antipolar orthorhombic (Pbca) Hf0.5Zr0.5O2 with Ba on 3.12% of the cation sites and compensating vacancies on 1.56% of the O sites, clamped to the polar phase's (001) plane at +1% biaxial strain, in its own lowest orientation, one quasi-random Zr16Hf15BaO63 cell by r2SCAN+rVV10 → effective coordination number of Ba 7.3, mean bond length of Ba 2.633 Å, effective coordination number of Hf 6.7, mean bond length of Hf 2.132 Å, effective coordination number of Zr 6.7, mean bond length of Zr 2.150 Å